Simulation summary

Task: estimate the r²SCAN result for Au2Cu3O6 in C2, #5.
Answer: E 67 GPa